4H-SnS₂ (No. 186) (+1% biaxial strain in the (0001) plane) was studied in PET-MAD-S 1.6+D3(BJ) (machine-learned potential), where its strain energy E_s equals 2.329 meV per atom and its avg. in-plane stress (+ = tension) equals 1.603 GPa.
monoclinic Ag₃As₁₁ (No. 8) (-2% biaxial strain in the (001) plane) was studied in r²SCAN, where its strain energy E_s equals 4.461 meV per atom.
Within CHGNet 0.3.0 (machine-learned potential), tetragonal BaNi₂P₂ (No. 139) (+2.4% biaxial strain in the (001) plane) is found to have a strain energy E_s of 3.664 meV per atom and an avg. in-plane stress (+ = tension) of 1.603 GPa.
scheelite LuVO₄ (+1% biaxial strain in the (110) plane, other dimensions held) was studied in r²SCAN, where its strain energy E_s equals 2.542 meV per atom and its avg. in-plane stress (+ = tension) equals 3.514 GPa.
rhombohedral Cd₃ZnSeTe₃ (No. 160) (-1.5% biaxial strain in the (10-10) plane) was studied in optB88-vdW, where its strain energy E_s equals 2.894 meV per atom and its avg. in-plane stress (+ = tension) equals -0.930 GPa.
zinc blende HgSe (-2% biaxial strain in the (110) plane) was studied in PET-OMat-S (machine-learned potential), where its strain energy E_s equals 5.359 meV per atom and its avg. in-plane stress (+ = tension) equals -1.441 GPa.
Within r²SCAN, orthorhombic Sr₂ZnO₃ (No. 62) (+2% biaxial strain in the (100) plane, other dimensions held) (remark: doubtful: two programs disagree under PBEsol) is found to have a strain energy E_s of 7.380 meV per atom.
Within r²SCAN, GaAlP2 (P-4m2) (+1% biaxial strain in the (001) plane, other dimensions held) is found to have a strain energy E_s of 2.428 meV per atom and an avg. in-plane stress (+ = tension) of 1.980 GPa.